Compound & Symmetry & Case & Theory & Remark & Result \\
\hline
WMoSTe$_3$ & P3m1, No. 156 & - & PBE0@PBE & - & calculated maximum bandgap in the neighbourhood of the Fermi energy 1.530 eV; calculated E$_{LUMO}$ − E$_{HOMO}$ 1.530 eV \\
Al$_3$InN$_4$ & Cmmm, No. 65 & - & hybrid DFT (HSE06) & - & calculated E$_{gap}$ 4.19 eV \\
FeNiB2 & P21/m & (010) surface, 9.0 Å film & DFT (LDA) & doubtful & mean density of states in a window of roughly ±0.2 eV centred on E$_F$ 0.459 states/eV per atom \\
cubic SrSnO$_3$ & Pm$\bar{3}$m, No. 221 & - & RPBE+D3 & - & bulk modulus K 134 GPa \\